We ran PET-OMAD-S (machine-learned potential) on tetragonal PtCu4 in I4/m and found that its volume is 12 Å³ per atom.
When monoclinic AgSnMnTe3 in P2_1/m is calculated with HISS, the net moment is 0.7 μB per atom.